CuAl2(100) slab in C2/m, 13.4 Å thick film by LDA => N(E) within ~0.2 eV of E_F 0.340 states/eV per atom
WTaO4(110) slab in I41md, 7.4 Å thick film by r²SCAN => N(E) within ~0.2 eV of E_F 0.197 states/eV per atom